Simulation summary

We ran DFT (LDA) on RhCaO6I [P312] (remark: doubtful: it includes the strain energy of another functional's geometry) and found that its formation energy is -1.6 eV atom⁻¹.
When LiPtGa [P63/mmc] is calculated with DFT (PBEsol), the formation energy is -0.7 eV atom⁻¹.
We ran hybrid DFT (HSE06) on TiRhAl6 [P4/mmm] and found that its formation energy is -0.5 eV atom⁻¹.
We ran DFT (r2SCAN) on La2MoWN6 [Pm] and found that its formation energy is -1.1 eV atom⁻¹.